DFT results

| Compound | Case | Theory | Si-O Wiberg bond order (bond to the leaving group) | Intrinsic atomic orbital charge on the central Si [e] | Intrinsic atomic orbital charge on the leaving O [e] | Si-O Wiberg bond order (forming bond) |
|---|---|---|---|---|---|---|
| first transition state of Si-O bond breaking in the aqueous etching of SiO2 by H3PO4 (modeled with the SiF3-OSi(OH)3 cluster) | 4 further explicit waters, etchant at 1 mol/L, associative path; at this point: Si-O forms | ωB97M-V/SMD//B3LYP-D4 | 0.74 | 2.08 | -1.02 | 0.23 |